formula, space group, case, theory, result
CaZn3O4, I-42m, "ε_[100] = -0.5%, uniaxial", DFT (LDA), "directional harmonic mean hole mass ⟨1/m_h*⟩⁻¹ 1.083 m0; E_strained − E_unstrained 0.047 meV/atom; uniaxial stress (+ tensile, − compressive) -0.233 GPa"
rock-salt RbI, Fm-3m, -, RPBE, directional harmonic mean hole mass ⟨1/m_h*⟩⁻¹ 1.576 m0